Simulation summary

beta-Lu₂Si₂O₇ | r²SCAN | isochoric thermal pressure coefficient γV at 300 K from r²SCAN 0.98 MPa/K
Be2 Cs2 O3 (space group P6/mmm) | r²SCAN | mean atomic volume 20.6 Å3/atom
KLaP2S6 (space group Pc) | HSE06 | theoretical smallest direct gap 3.71 eV
(CH3OCl)(HCl) (space group P21) | r2SCAN+D4 | formation energy from the elements -0.57 eV/atom
As4 Ca1 Ru4 Sr1 (space group P4/mmm) | r²SCAN | magnetic moment 0.00 μB per atom
B3 N8 P3 (space group P6̄) | GGA-PBE | ρ 3.33 g/cc | ΔE vs. competing phases 173 meV/atom | cohesive energy of the solid 5.61 eV/atom
SiNH (space group Pca21) | GGA-PBE | formation energy from the elements -0.62 eV/atom
Cr1 H2 Mn2 Re1 (space group C2/m) | GGA-PBE | bulk modulus B0 252 GPa